With DFT-LDA, we obtain for Au substituting for Mg in Mg2GaSbN4 (Pmn21) (1 in 8) a calculated widest gap near the Fermi level of 0.635 eV and a calculated gap between filled and empty levels of 0.100 eV.
Calculations on Hf_Ni in trirutile-type nickel tantalate (1 of 4 replaced) with HSE yield a calculated widest gap near the Fermi level of 3.145 eV, a calculated gap between filled and empty levels of 0.000 eV, a net spin moment of the cell of 4 μB and a largest spin moment on one atom of 1.595 μB.
With DFT-LDA, we obtain for Ga substituting for Zn in CdZnI4 (P-4m2) (1 in 4) a calculated widest gap near the Fermi level of 1.009 eV and a calculated gap between filled and empty levels of 0.000 eV.
With GGA-PBEsol, we obtain for As_Te (site 1 of 4) in a sheet of SnGeSb4Te8 (1 of 16 replaced) a calculated widest gap near the Fermi level of 0.364 eV and a calculated gap between filled and empty levels of 0.000 eV.
Calculations on a neutral N vacancy (next to 1 Al, 2 B and 1 In) in InAlB2N4 (Pmm2) (32-atom cell) with r²SCAN yield a calculated widest gap near the Fermi level of 1.560 eV and a calculated gap between filled and empty levels of 0.000 eV.
Calculations on SnGeSi4N8 (Pm) with HSE06@PBE yield a calculated widest gap near the Fermi level of 4.282 eV and a calculated gap between filled and empty levels of 4.282 eV.
With HSE, we obtain for V_O^0 (site 4 of 4) in ordered Sn0.75Ge0.25O2 (No. 47) (24-atom host supercell) a calculated widest gap near the Fermi level of 1.453 eV and a calculated gap between filled and empty levels of 1.453 eV.
With HSE, we obtain for Al_Zn (site 3 of 5) in CdZn5S3Se3 (No. 8) (1 of 15 replaced) a calculated widest gap near the Fermi level of 2.487 eV and a calculated gap between filled and empty levels of 0.000 eV.